DFT results

HSE06 gives a neutral missing Al atom (VAl) (site 2 of 4) in Sc3HfAl8 in Cm, No. 8 (36 atoms per supercell) a DOS within ~0.4 eV of E_F of 0.440 states/eV per atom. BEEF-vdW predicts that Ni3AgAl4 in P4/mmm, No. 123 has a DOS within ~0.4 eV of E_F of 0.351 states/eV per atom. AM05 predicts that copper germanium sulfide in Imm2, No. 44 has a DOS within ~0.4 eV of E_F of 0.133 states/eV per atom. SCAN+rVV10 predicts that Pt2Cu4Al in Cm, No. 8 has a DOS within ~0.4 eV of E_F of 0.379 states/eV per atom.